DFT results

We ran ωB97X-D3(BJ) on the vapor-phase oxidative addition (OA) step MoI4 + CH3OH → MoH(CH3O)I4 and found that its d(O–H) of the broken bond in the product is 2.31 Å, its O–H Mayer bond order in the product (broken bond) is 0.00, its product Mo-O bond length (bond formed by the reaction) is 1.78 Å, its product Mayer bond order for the newly created Mo–O bond is 1.18, its product Mo-H bond length (bond formed by the reaction) is 1.69 Å and its product Mayer bond order for the newly created Mo–H bond is 0.62.